Simulation summary

the gas-phase dissociative ionization e⁻ + SeMe(SiH3) → SeMe⁺ + SiH3 + 2 e⁻
functional: CCSD(T)//ωB97X-D3(BJ)
remark: not checked against measurements
thermochemical threshold energy at 0 K: 11.96 eV

dissociative attachment process e + FeF2(CO)3 → F⁻ + FeF(CO)3 in the gas phase
functional: r2SCAN-D4//ωB97X-D3(BJ)
remark: not checked against measurements; a ground state's spin is unsure
thermochemical threshold energy at 0 K: 0.00 eV

gas-phase dissociative ionization e⁻ + WPhF5 → WPhF4 + F⁺ + 2 e⁻
functional: B2GP-PLYP-D3(BJ)//ωB97X-D3(BJ)
remark: not checked against measurements
thermochemical threshold energy at 0 K: 21.46 eV

the gas-phase ion-pair formation e⁻ + RhCp(NCMe) → Rh(NCMe)⁺ (rearranged) + Cp⁻ + e⁻, NCMe: acetonitrile
functional: r2SCAN-D4//ωB97X-D3(BJ)
remark: not checked against measurements
thermochemical threshold energy at 0 K: 7.87 eV

gas-phase dissociative ionization e⁻ + HfCl3(NHtBu) → HfCl2(NHtBu)⁺ (rearranged) + Cl + 2 e⁻
functional: B2GP-PLYP-D3(BJ)//ωB97X-D3(BJ)
remark: not checked against measurements
thermochemical threshold energy at 0 K: 11.72 eV

electron-impact cracking of Rh(CO)2(NO) gas to Rh(CO)(NO)⁺ + CO + 2e⁻
functional: CCSD(T)//ωB97X-D3(BJ)
remark: not checked against measurements; some of this molecule's thresholds have a large triples correction; spin-contaminated
thermochemical threshold energy at 0 K: 9.74 eV

electron attachment to an isolated SiH3(OH) molecule with dissociation into neutral SiH3 and the OH⁻ anion
functional: r2SCAN-D4//ωB97X-D3(BJ)
remark: not checked against measurements
thermochemical threshold energy at 0 K: 3.37 eV

the gas-phase dissociative electron attachment e⁻ + CoClBr → CoBr + Cl⁻
functional: ωB97M-V//ωB97X-D3(BJ)
remark: not checked against measurements
thermochemical threshold energy at 0 K: 0.51 eV

gas-phase dissociative ionization e⁻ + Hf(vinyl)(OMe)3 → Hf(OMe)3 + C2H3⁺ + 2 e⁻
functional: r2SCAN-D4//ωB97X-D3(BJ)
remark: not checked against measurements
thermochemical threshold energy at 0 K: 12.23 eV

reaction C2F(g) + e⁻ → CF⁺(g) + C(g) + 2e⁻, parent molecule: fluoroethynyl radical
functional: r2SCAN-D4//ωB97X-D3(BJ)
remark: not checked against measurements
thermochemical threshold energy at 0 K: 14.87 eV

gas-phase dissociative electron attachment e⁻ + CNMe → CH2NC⁻ + H, parent molecule: methyl isocyanide
functional: PBE0-D3(BJ)//ωB97X-D3(BJ)
remark: not checked against measurements
thermochemical threshold energy at 0 K: 2.88 eV

gas-phase dissociative ionization e⁻ + MoCl(PMe3) → Mo(PMe3) + Cl⁺ + 2 e⁻
functional: r2SCAN-D4//ωB97X-D3(BJ)
remark: not checked against measurements; a ground state's spin is unsure
thermochemical threshold energy at 0 K: 18.05 eV

the gas-phase dissociative electron attachment e⁻ + RuCpMe(CO)2 → RuCpMe(CO)⁻ + CO
functional: r2SCAN-D4//ωB97X-D3(BJ)
remark: not checked against measurements
thermochemical threshold energy at 0 K: 0.96 eV

dissociative attachment process e + SeF6 → F⁻ + SeF5 in the gas phase
functional: r2SCAN-D4//ωB97X-D3(BJ)
remark: not checked against measurements
thermochemical threshold energy at 0 K: 0.27 eV

electron-impact cracking of MnI(CO)3 gas to MnI(CO)2⁺ + CO + 2e⁻
functional: B2GP-PLYP-D3(BJ)//ωB97X-D3(BJ)
remark: not checked against measurements; a ground state's spin is unsure
thermochemical threshold energy at 0 K: 8.40 eV

gas-phase dissociative electron attachment e⁻ + SiH2(OMe)2 → SiH(OMe)2 + H⁻
functional: CCSD(T)//ωB97X-D3(BJ)
remark: not checked against measurements
thermochemical threshold energy at 0 K: 3.34 eV

gas-phase dissociative ionization e⁻ + Al(NEt2)3 → Al(NEt2)2⁺ + NEt2 + 2 e⁻
functional: r2SCAN-D4//ωB97X-D3(BJ)
remark: not checked against measurements
thermochemical threshold energy at 0 K: 9.19 eV

electron-impact cracking of GaCl2(OSiH3) gas to GaCl2⁺ + SiH3O + 2e⁻
functional: B2GP-PLYP-D3(BJ)//ωB97X-D3(BJ)
remark: not checked against measurements
thermochemical threshold energy at 0 K: 12.62 eV

gas-phase dissociative ionization e⁻ + BMe2(OiPr) → BMe2⁺ + OiPr + 2 e⁻
functional: B2GP-PLYP-D3(BJ)//ωB97X-D3(BJ)
remark: not checked against measurements
thermochemical threshold energy at 0 K: 11.88 eV

the gas-phase dissociative ionization e⁻ + RuO2H → RuO2⁺ + H + 2 e⁻
functional: r2SCAN-D4//ωB97X-D3(BJ)
remark: not checked against measurements
thermochemical threshold energy at 0 K: 12.61 eV

the gas-phase dissociative electron attachment e⁻ + AlH3(NHMe2) → AlH3⁻ + HNMe2
functional: r2SCAN-D4//ωB97X-D3(BJ)
remark: not checked against measurements
thermochemical threshold energy at 0 K: 0.84 eV

the gas-phase dissociative electron attachment e⁻ + SiMe3(nBu) → SiMe2(nBu) + CH3⁻
functional: B2GP-PLYP-D3(BJ)//ωB97X-D3(BJ)
remark: not checked against measurements
thermochemical threshold energy at 0 K: 3.91 eV

gas-phase dissociative electron attachment e⁻ + SiH2(py) → SiH(py)⁻ + H, py: pyridine
functional: ωB97M-V//ωB97X-D3(BJ)
remark: not checked against measurements; spin-contaminated
thermochemical threshold energy at 0 K: 2.32 eV

electron-impact cracking of MgCl(NCO) gas to MgCl⁺ + NCO + 2e⁻
functional: r2SCAN-D4//ωB97X-D3(BJ)
remark: not checked against measurements
thermochemical threshold energy at 0 K: 12.34 eV

HOSFO + O⁺ + 2e⁻ channel in the electron ionization of gas-phase FSO3H, parent molecule: fluorosulfonic acid
functional: ωB97M-V//ωB97X-D3(BJ)
remark: not checked against measurements
thermochemical threshold energy at 0 K: 18.04 eV

gas-phase dissociative ionization e⁻ + P(iPr)Cl2 → P(iPr)Cl + Cl⁺ + 2 e⁻
functional: CCSD(T)//ωB97X-D3(BJ)
remark: not checked against measurements
thermochemical threshold energy at 0 K: 16.34 eV

gas-phase dissociative electron attachment e⁻ + FeMe2 → FeMe + CH3⁻
functional: r2SCAN-D4//ωB97X-D3(BJ)
remark: not checked against measurements
thermochemical threshold energy at 0 K: 2.40 eV

gas-phase ion-pair formation e⁻ + SiH3Ph → SiH3⁻ + Ph⁺ + e⁻
functional: B2GP-PLYP-D3(BJ)//ωB97X-D3(BJ)
remark: not checked against measurements
thermochemical threshold energy at 0 K: 11.09 eV

electron-impact cracking of CoCl(OH) gas to CoCl⁺ + OH + 2e⁻
functional: r2SCAN-D4//ωB97X-D3(BJ)
remark: not checked against measurements
thermochemical threshold energy at 0 K: 12.87 eV

OH⁻ formation from gaseous MoOCl(OH) by electron-induced ion-pair dissociation, leaving MoOCl⁺
functional: PBE0-D3(BJ)//ωB97X-D3(BJ)
remark: not checked against measurements
thermochemical threshold energy at 0 K: 11.21 eV

gas-phase ion-pair formation e⁻ + SnMeCl2 → SnMeCl⁺ + Cl⁻ + e⁻
functional: ωB97M-V//ωB97X-D3(BJ)
remark: not checked against measurements
thermochemical threshold energy at 0 K: 7.48 eV

reaction ZrCl(NH2)(g) + e⁻ → Zr(NH2)⁺(g) + Cl(g) + 2e⁻
functional: B2GP-PLYP-D3(BJ)//ωB97X-D3(BJ)
remark: not checked against measurements; a ground state's spin is unsure
thermochemical threshold energy at 0 K: 11.24 eV